Simulation summary

Q: What does PBE give for YInAlGaO6 (R3) (remark: doubtful: it includes the strain energy of another functional's geometry)?
A: The enthalpy of mixing ΔH_mix from the R3 end members YInGa2O6 and YInAl2O6 is -2.664 meV per atom.